Y2IrPdIn4 [Amm2, #38] by r2SCAN -> ρ × λ (worst axis) 19.6 ×10⁻¹⁶ Ω m²
Sc4RuPt2 [R-3m, #166] by r2SCAN -> ρ × λ (worst axis) 15.2 ×10⁻¹⁶ Ω m²
Sc4AuGeO [Cmcm, #63] by r2SCAN -> ρ × λ (worst axis) 62.3 ×10⁻¹⁶ Ω m²
CsMg4Pb2 [R-3m] by r2SCAN -> ρ × λ (worst axis) 360 ×10⁻¹⁶ Ω m²
SrCa2Cu2 [Cmc21, #36] by r²SCAN+rVV10 -> ρ × λ (worst axis) 25.9 ×10⁻¹⁶ Ω m²
Ba3Mg2In9 [Immm] by r2SCAN -> ρ × λ (worst axis) 33.9 ×10⁻¹⁶ Ω m²
ZrNb2C3 [Immm, #71] by r2SCAN -> ρ × λ (worst axis) 12.3 ×10⁻¹⁶ Ω m²
SrAu12Al6 [R-3m, #166] by r2SCAN -> ρ × λ (worst axis) 18.4 ×10⁻¹⁶ Ω m²